Compound & Case & Method & net Bader charge on the adsorbate's original atoms [e] & Change in vacuum level on adsorption [eV] & Adsorbate spin magnetic moment from Hirshfeld partitioning (absolute value) [μB] \\
\hline
OH adsorbed on diamond(111), with one H on each top C atom & coverage 1.14 per nm², reacted: OH2 (with H from the surface, unbound) & r2SCAN+rVV10 & -0.61 & 0.46 & 0.05 \\